Calculated properties

tetragonal Sr2Ta5O9 [No. 123], neutral Ta vacancy (V_{Ta}) (6-fold site), 32-site supercell, all Δμ = 0 relative to the elemental phases | SevenNet-l3i5 (machine-learned potential) | defect formation energy: 1.77 eV
hexagonal Au5Ag [No. 189] | r²SCAN+SOC (remark: doubtful: it includes the strain energy of another functional's geometry) | energy of formation: -0.03 eV per atom
orthorhombic RbInPo [No. 63], (001) face, film 8.3 angstroms in thickness | DFT-r2SCAN | electron affinity: 2.70 eV
rhombohedral KMg2Cd2As3 [No. 166], neutral As vacancy (V_{As}) (4-fold site), 32-site supercell | TASK (remark: doubtful: the moment doesn't fit the electron count, so bands are partly filled on this k-mesh) | net spin moment of the cell: 0.780 μB | largest spin moment on one atom: 0.069 μB